DFT results

Within RPBE, substitutional gold on the scandium site in L12 Al<sub>3</sub>Sc (remark: not checked against measurements) is found to have an Ω<sub>rel</sub> of 4.1 Å3, a minimum dE_f/dε over defect orientations for biaxial tensile strain in the (001) plane of -41 meV/%, an upper bound over defect orientations of the formation energy change per unit tensile biaxial strain in the (001) plane of -19 meV/%, a rate of change of the formation energy with uniaxial-stress tensile strain along [100], lowest value over orientations of -26 meV/% and a strain sensitivity of the defect formation energy under [100] uniaxial tensile stress, signed maximum over orientations of -8 meV/%.
Within r²SCAN+rVV10//rev-vdW-DF2, loss of one H atom from adsorbed H<sub>2</sub>O to the surface, forming OH* and H*, on Si-terminated CoSi<sub>2</sub>(111) (remark: not checked against measurements) is found to have an energy of reaction with all species adsorbed separately of -0.87 eV.
Within PBE0-D3(BJ)/SMD//B3LYP-D4, Ge–O bond cleavage in Ge(OH)F<sub>2</sub>-OGe(OH)<sub>3</sub> (a cluster model of GeO<sub>2</sub>) by HCl in aqueous solution (3 additional explicit water molecules, 1 M preassociated etchant, associative pathway) (remark: this method missed its lab check; the change with temperature is unreliable) is found to have a per-bond log10 TST rate (rate in s⁻¹) for 1 M preassociated etchant at T = 80 °C of 8.2.
Within r²SCAN+rVV10, planar-constrained hexagonal h-AlN with 33.3% of the cations replaced by Gd (epitaxially strained to the (0001) plane of the wurtzite phase at +3% biaxial strain, single Al<sub>32</sub>Gd<sub>16</sub>N<sub>48</sub> SQS) (remark: not checked against measurements) is found to have an a-axis lattice parameter of 3.450 Å and a c lattice parameter of 4.818 Å.
interstitial C solute at the symmetric tilt grain boundary of C11b WSi<sub>2</sub> with boundary plane (114) and tilt axis [1-10] (1 solute atom per 0.82 nm²) was studied in RPBE (remark: not checked against measurements), where its solute-induced change in the work of separation per solute atom in the Rice-Wang model, lowest-energy site on either fracture surface (negative = embrittling) equals -1.49 eV.
a 3-layer-thick WSe<sub>2</sub> nanosheet in AbA/BcB/CaC registry (sites labeled bottom to top, uppercase for anions and lowercase for cations) was studied in rev-vdW-DF2 (remark: not checked against measurements), where its difference in mean electrostatic potential at the atomic sites (layer 2 minus layer 1, counted from the bottom) equals -42.7 mV and its difference in mean electrostatic potential at the atomic sites (layer 3 minus layer 2, counted from the bottom) equals -62.0 mV.
Substitutional sulfur on the oxygen site in monoclinic ZrO<sub>2</sub> (3-fold Zr-coordinated O site, mean distance 2.09 Å, total magnetic moment 1 μB for q = +1 and 0 μB for q = 0) was studied in HISS (remark: it has rearranged away from the named sites; one charge is never the lowest (negative U); the host also self-traps holes; such barriers missed their lab check, and real ones can be far lower), where its Marcus hole-capture barrier, q = 0 equals 0.10 eV.
An O atom (bonded to 4 In; 2.50 Å from the defect) at an O vacancy (charge +2; the missing O was bonded to 2 In and 2 Zn; nearest metals In at 2.4 Å, Zn at 2.5 Å, Zn at 2.5 Å, In at 2.7 Å and Zn at 3.0 Å) in amorphous oxide with a metal composition of In:Ga:Zn = 5:1:3 was studied in HSE06 on r²SCAN geometries (remark: such values missed their lab check; a learned potential made the glass), where its ¹⁷O QCC (C_Q) equals 3.93 MHz.
Within harmonic transition-state theory on optB88-vdW//rev-vdW-DF2, the surface reaction CH<sub>3</sub>CHCH* → CH<sub>2</sub>CHCH* + H* on the Si-terminated PtSi(011) surface (axes b < a < c) (remark: the same calculation in rev-vdW-DF2 missed its lab check on barriers) is found to have a decadic logarithm of the forward rate coefficient in s⁻¹ at 200 °C of 4.1, a decadic logarithm of the forward rate coefficient in s⁻¹ at 300 °C of 5.5, a decadic logarithm of the forward rate coefficient in s⁻¹ at 400 °C of 6.4 and a log10 of the reverse rate constant in s⁻¹ at 300 °C, per site at unit coverages of 0.6.
Within scalar-relativistic MP2, a neutral F atom interacting with a neutral Zr atom in vacuum (zero of energy at infinitely separated atoms, lowest electronic state obtained) (remark: not checked against measurements) is found to have an interaction energy ΔE<sub>int</sub> at 1.3 Å of 5.045 eV, an interaction energy ΔE<sub>int</sub> at 1.4 Å of -0.214 eV, an interaction energy ΔE<sub>int</sub> at 1.5 Å of -3.444 eV and an interaction energy ΔE<sub>int</sub> at 1.6 Å of -5.284 eV.
A surface Al atom (bonded to 6 Ni and 2 Al, and to N of the adsorbate; 0.6 Å above the adsorbate-free surface's top heavy atom) beside intact adsorbed HfCp(NMe2)3 on clean NiAl(110) (adsorbed at a surface density of 1.08 × 10¹⁴ per cm²) was studied in r²SCAN ΔSCF on r²SCAN+rVV10 geometries (remark: its lab check passed, but had no case like this), where its Al 2p3/2 BE shift from the substrate signal equals 0.30 eV, its Al 2p3/2 BE shift from the substrate line (initial-state part only) equals 0.45 eV and its final-state contribution to the Al 2p3/2 core-level shift relative to the substrate peak equals -0.15 eV.
Within r2SCAN meta-GGA, an O atom (bonded to 3 In and 1 Ga; 3.15 Å from the defect) at an O vacancy holding two H (charge +2; as one H on metal and a hydroxyl; the missing O was bonded to 2 In and 1 Zn; nearest metals In at 2.1 Å, In at 2.1 Å, Zn at 2.6 Å, Zn at 3.6 Å and Zn at 3.6 Å) in low-density amorphous InGaZnO<sub>4</sub> (5.53 g/cm³) (remark: not checked against measurements; a learned potential made the glass; without the cell's charged background, about 0.2 eV higher per unit of positive charge; with the core hole its sign may differ) is found to have a ΔE<sub>B</sub>(O 1s, initial state) with respect to the pristine-film O average of 0.32 eV and a ΔE<sub>B</sub>(O 1s, initial state) with respect to the same site in the defect-free cell of 0.09 eV.
gaseous SiMeEt (name: ethyl(methyl)silicon) was studied in ωB97M-V without VV10//ωB97X-D3(BJ) (remark: not checked against measurements), where its mean static electronic polarisability equals 11.1 Å3.
Within B2GP-PLYP-D3(BJ)//ωB97X-D3(BJ), neutral loss of NH<sub>2</sub> on electron ionization of gaseous WCl<sub>4</sub>(NH<sub>2</sub>) (products: WCl<sub>4</sub>⁺ + NH<sub>2</sub> + 2 e⁻) (remark: not checked against measurements) is found to have a thermodynamic threshold energy at 0 K of 11.21 eV.
*MoOI<sub>3</sub> → *MoOI<sub>2</sub> + *I over Mo(321) was studied in harmonic transition-state theory on RPBE//rev-vdW-DF2 (remark: a pose with a barely broken bond is lower; the barrier may be too low, as DFT didn't follow the whole path), where its decadic logarithm of the forward rate coefficient in s⁻¹ at 200 °C equals 12.0, its decadic logarithm of the forward rate coefficient in s⁻¹ at 300 °C equals 12.1 and its decadic logarithm of the forward rate coefficient in s⁻¹ at 400 °C equals 12.2.
Within CCSD(T)//ωB97X-D3(BJ), the gas-phase dissociative electron attachment e⁻ + BHCl → BCl + H⁻ (remark: not checked against measurements) is found to have a thermodynamic threshold energy at 0 K of 1.85 eV.
Li<sub>2</sub>CdGe (Fm-3m) (geometry optimized at the r²SCAN level) was studied in DFT (PBEsol) (remark: the lattice has imaginary phonons at 295 K in one or more functionals), where its average carrier speed at the Fermi level equals 9.93 ×10⁵ m/s.
An O atom (bonded to 1 In, 1 Ga and 1 Zn at 1.83 to 2.07 Å) in amorphous oxide with a metal composition of In:Ga:Zn = 3:1:2 (non-defective cell, melt-quench realization 1) was studied in r²SCAN with semicore states (remark: such values missed their lab check; a learned potential made the glass), where its ¹⁷O QCC (C_Q) equals 4.95 MHz.
Within r2SCAN meta-GGA, an additional H atom in a-WSi<sub>2</sub> (in one cell, at the highest saddle of the easiest endless path, with nearby atoms W 1.82, W 1.85, Si 2.01, Si 2.05 Å away) (remark: a learned potential made the glass) is found to have a Bader charge on H of -0.42 e, an estimated hydrogen partial volume v_H of 3.3 Å3 and a displacement of the most displaced host atom (Si) of 0.21 Å.
Within r²SCAN+rVV10, m-phase ZrO<sub>2</sub> (P21/c) with a carbon content of 6.25% of all cations (zero external stress, random alloy modelled by one Zr<sub>30</sub>C<sub>2</sub>O<sub>64</sub> SQS) (remark: not checked against measurements) is found to have a relative energy (polar Pca2_1 phase = 0) of -36.4 meV per formula unit.
Within DFT-LDA, calcium and germanium co-doped AlN, hexagonal BN-like polymorph with planarity enforced, 8.33% and 8.33% of cation sites respectively (zero external stress, random alloy modelled by one Al<sub>40</sub>Ca<sub>4</sub>Ge<sub>4</sub>N<sub>48</sub> SQS) (remark: not checked against measurements) is found to have an a-axis lattice parameter of 3.337 Å and a c lattice parameter of 4.184 Å.
C<sub>2</sub>H<sub>2</sub> adsorbed on the (110) facet of Mo<sub>5</sub>Si<sub>3</sub> with Si as the terminating layer was studied in r²SCAN+rVV10//rev-vdW-DF2 (remark: the same calculation in rev-vdW-DF2 missed its lab check on binding energies), where its ΔG<sub>ads</sub> (harmonic approximation, 200 °C, 10 Pa) equals -1.64 eV, its ΔG<sub>ads</sub> (harmonic approximation, 300 °C, 10 Pa) equals -1.38 eV and its ΔG<sub>ads</sub> (harmonic approximation, 400 °C, 10 Pa) equals -1.11 eV.
A surface Al atom (bonded to 5 O, and to O of the adsorbate; 1.8 Å below the adsorbate-free surface's top heavy atom) beside intact adsorbed Hf(OMe)4 on amorphous Al<sub>2</sub>O<sub>3</sub> with 7.2 OH groups/nm² (adsorbed at a surface density of 0.90 × 10¹⁴ per cm²) was studied in r²SCAN+rVV10 (remark: one small patch, and a learned potential made the glass; the surface is metastable, as it has a lower form; partly dissociated, with a bond stretched by over 18%; a bond of the surface opens), where its length of the shortest aluminum–oxygen bond equals 1.84 Å, its longest Al–O bond length equals 2.26 Å and its surface–adsorbate Al–O bond length equals 1.85 Å.
Gd-doped polar orthorhombic HfO<sub>2</sub> (Pca2₁) with Gd on 12.5% of cation sites and charge-compensating vacancies on 3.12% of O sites (stress-free boundary conditions, one quasirandom Hf<sub>28</sub>Gd<sub>4</sub>O<sub>62</sub> simulation cell, whole-cell polarization switching that swaps polar and spacer layers) was studied in r2SCAN meta-GGA (remark: the same calculation in r2SCAN+rVV10 missed its lab check; real films switch at far lower fields), where its intrinsic coercive field from max. dE/dP along the path, forward switching equals 10.1 MV/cm and its homogeneous-switching coercive field from the path's steepest slope, backward equals 2.6 MV/cm.